DFT results

reaction Rh(Me-amd)(CO)2(g) + 13/2 H2O2(g) → Rh(s) + 4 CO2(g) + 2 HCN(g) + 3 H2(g) + 7 H2O(g), Me-amd: N,N'-dimethylacetamidinate by r²SCAN+rVV10//rev-vdW-DF2 (remark: this method missed its lab check, putting depositions too far uphill) -> ΔE$_{elec}$ of reaction -17.51 eV, ΔG at 200 °C with each gas at 1 bar -23.57 eV, ΔG at 300 °C with each gas at 1 bar -24.66 eV, ΔG at 400 °C with each gas at 1 bar -25.73 eV
the reaction Ru(dmpd)2(g) + 28 H2O(g) → Ru(s) + 14 CO2(g) + 39 H2(g), dmpd: 2,4-dimethylpentadienyl by r²SCAN+rVV10//rev-vdW-DF2 (remark: this method missed its lab check, putting depositions too far uphill) -> ΔE$_{elec}$ of reaction 16.92 eV, ΔG at 200 °C with each gas at 1 bar -2.45 eV, ΔG at 300 °C with each gas at 1 bar -5.04 eV, ΔG at 400 °C with each gas at 1 bar -7.74 eV
Mo(CH$_2$CHCH$_2$)$_4$(g) + 12 H$_2$O$_2$(g) → Mo(s) + 12 CO$_2$(g) + 22 H$_2$(g) by rev-vdW-DF2 (remark: this method missed its lab check, putting depositions too far uphill) -> ΔE$_{elec}$ of reaction -30.92 eV, ΔG at 200 °C with each gas at 1 bar -47.07 eV, ΔG at 300 °C with each gas at 1 bar -49.57 eV, ΔG at 400 °C with each gas at 1 bar -52.10 eV
reaction Ir(acac)(CO)2(g) + 3 H2O(g) → Ir(s) + 7 CO(g) + 13/2 H2(g), acac: acetylacetonate by rev-vdW-DF2 (remark: this method missed its lab check, putting depositions too far uphill) -> ΔE$_{elec}$ of reaction 9.52 eV, ΔG at 200 °C with each gas at 1 bar 1.69 eV, ΔG at 300 °C with each gas at 1 bar 0.40 eV, ΔG at 400 °C with each gas at 1 bar -0.89 eV